| formula | system | theory | remark | expansion (+) or contraction (−) of the 1–2 cation layer spacing relative to bulk (numbering starts at the face the polarization points toward) [%] |
|---|---|---|---|---|
| slab model of the orthorhombic Pca21 HfO2 (001) surface (free-standing, 2 cation layers) | polar axis c, with 2 H2O taken up on each face per 26 Å² cell, faces named by its polarization as cut | r2SCAN+rVV10 | not checked against measurements; the film left that phase as it relaxed, and what it became depends on the search | 7.9 |